Calculated properties

According to r2SCAN, a Ba substitutional on Nb (Ba_Nb) in fergusonite NbYO4 (C2/c, #15) (substituted fraction x = 1/4) has a net spin magnetic moment per cell of 3 μ_B and a maximum local spin moment of 0.594 μ_B.
According to PBEsol, a Be substitutional on Si (Be_Si) (site 2 of 2) in orthorhombic SiO2 (P2_12_12_1, #19) (dopant: Be, 12.5%) (remark: doubtful: it relaxed to a cell whose proportions differ from the given one's by over 8%) has a net spin magnetic moment per cell of 2 μ_B and a maximum local spin moment of 0.399 μ_B.
According to PET-OMat-S (machine-learned potential), a neutral H interstitial (H_i) in cubic InLaF6 (Fm-3m, #225) (32-site supercell, all Δμ = 0 relative to the elemental phases) has a formation energy of 2.3 eV.
According to r2SCAN, rhombohedral CaRbCl3 (R3c, #161) has a volume per atom of 30 Å³/atom.
According to SCAN+rVV10, the neutral As vacancy (V_As) in trigonal AsP (P3m1, #156) (As-rich environment, 36 atoms per supercell) (remark: doubtful: it includes the strain energy of another functional's geometry) has a formation energy of 2.3 eV.
According to r2SCAN, orthorhombic Sn2Pb8SeS5Te4 (Amm2, #38) (remark: doubtful: the cell and its end members may not have kept one structure) has an excess enthalpy over a mechanical mixture of I4mm Pb4SnSe3Te2 and I4mm Pb4SnS3Te2 of 4.577 meV atom⁻¹.
At the r2SCAN level, orthorhombic AuAg3Ti3 (Cmcm, #63) shows a near-Fermi-level density of states (DOS, window half-width ≈ 0.4 eV) of 0.552 states/eV per atom.
At the r2SCAN level, an As substitutional on S (As_S) in monoclinic Al2Ag2STe3 (C2, #5) (substituted fraction x = 1/4) shows a lattice parameter a of 13.11 Å, a cell parameter along the b axis of 6.326 Å, a unit-cell parameter c of 6.144 Å, a ⟨d_NN⟩ (dopant site, 4-fold coordination) of 2.483 Å and a change in cell volume per atom of 0.662 %.
At the MACE-MPA-0 (machine-learned potential) level, MgSiO3 post-perovskite shows a ΔH_f of -2.7 eV atom⁻¹. Measurements on MgSiO3 (enstatite (orthorhombic), Pbca) find a formation enthalpy of -1545.6 kJ/mol, or -3.2037 eV/atom (298.15 K).
At the HLE17 level, the neutral Au vacancy (V_Au) in cubic Cu4AuGd (F-43m, #216) (simulation box of 24 atoms) shows a near-Fermi-level density of states (DOS, window half-width ≈ 0.4 eV) of 1.292 states/eV per atom, a spin polarization P close to the Fermi level of -68.17 %, a net spin magnetic moment per cell of 28.45 μ_B and a maximum local spin moment of 6.567 μ_B.
According to HSE06, La2AlSi (Amm2) (remark: doubtful: it includes the strain energy of another functional's geometry) has a ΔH_f of -0.7 eV atom⁻¹.
According to DD-r2SCANH, orthorhombic Al2AgTl3F10 (Pmm2, #25) has a calculated E_g of 7.4 eV.
At the HSE06 level, rhombohedral Co6W7 (R-3m, #166) shows a near-Fermi-level density of states (DOS, window half-width ≈ 0.4 eV) of 0.514 states/eV per atom.
At the r2SCAN+rVV10 level, a neutral Zr vacancy in Zr2MoCu (Fm-3m) (32-atom cell, from the pure elements) (remark: doubtful) shows a formation energy of 3.7 eV.
According to r2SCAN+D3(BJ), a sheet of Sn2S3Se (C2/m) (2 layers) has a VBM depth below vacuum of 6.5 eV.
According to r2SCAN+rVV10, rhombohedral Ga4NiCo2Ir (R-3m, #166) has a near-Fermi-level density of states (DOS, window half-width ≈ 0.2 eV) of 0.247 states/eV per atom, a spin polarization P close to the Fermi level of 11.34 % and a maximum local spin moment of 1.098 μ_B.